r²SCAN+rVV10 predicts that Ag3Zn4F12 in Im-3 has a formation enthalpy of -2.1 eV atom⁻¹.

In experiments on BaSnO3 (Pm-3m), the ionisation energy is 7.01 eV and the electron affinity is 3.91 eV. r²SCAN+rVV10 predicts that the (100) surface of cubic BaSnO3 in Pm-3m (remark: from the mean of two faces 2.0 eV apart) has a depth of the valence band maximum below the vacuum level in semilocal DFT of 5.05 eV and a CBM depth below vacuum (semi-local functional) of 3.40 eV.